DFT results

Compound	Space group	Case	Theory	DOS near EF (about ±0.4 eV) [states/eV per atom]
As8IrPd3	R-3, No. 148	-	N12	0.330
Mn8Nb3W	P3m1, No. 156	neutral missing Mn atom (site 3 of 4), 36-atom simulation cell	HSEsol	0.807
Co2CrW	P4/mmm, No. 123	-	r²SCAN+SOC	0.786
GeNi2Pd2Si	P4mm, No. 99	-	DFT-LDA	0.207